orthorhombic Se2V [Pnnm, #58], (210) surface | r2SCAN+rVV10 | surface energy per unit area: 0.79 J m-2
monoclinic CuGe8Rh7 [Pm, #6], (011) surface | r2SCAN (remark: on the first side of (011), nearest to Rh) | ΔE‡_diss from H2(g) (r²SCAN): 0.07 eV
tetragonal Ni5PtZn2 [I4/mmm, #139], (100) surface | r2SCAN | surface energy per unit area: 1.96 J m-2
tetragonal La2OSn [P4/nmm, #129] | r2SCAN | average volume per atom: 26.7 A^3/atom
cubic InMg3N [Pm-3m, #221], (100) surface | r2SCAN | surface energy per unit area: 0.76 J m-2
triclinic B4N4O2Ti [P-1, #2] | r2SCANh | average volume per atom: 10.4 A^3/atom
orthorhombic BiO9Ta3 [Pnma, #62] | r2SCAN | average volume per atom: 12.2 A^3/atom
orthorhombic AsNi2 [Cmc21, #36], (111) surface, spin-restricted | r2SCAN | surface energy per unit area: 1.15 J m-2
hexagonal La2Th [P6/mmm, #191] | r2SCAN+rVV10 | bulk modulus B0: 35 GPa
monoclinic O6Sr2TaY [P21/c, #14] | r2SCAN | bulk modulus B0: 150 GPa
KTaW2Te3 [P21/m] | r2SCAN+rVV10 | bulk modulus B0: 34 GPa
Ni11Mn3O16 [C2/m] | r2SCAN+U | net magnetization: 0.10 Bohr magnetons per atom